Q: What does rev-vdW-DF2 give for Ru(cyclo[C(CH2CH3)CCHCHCH])(dmpd) adsorbed on Ru(10-15) (dmpd: 2,4-dimethylpentadienyl)?
A: The shortest bond from adsorbate Ru to surface Ru is 2.57 Å, the shortest bond from adsorbate C to surface Ru is 2.14 Å, the shortest bond from adsorbate H to surface Ru is 2.00 Å, the longest C-C bond length within the adsorbate is 1.53 Å, the longest Ru-C bond length within the adsorbate is 2.24 Å and the C-H bond length within the adsorbate is 1.14 Å.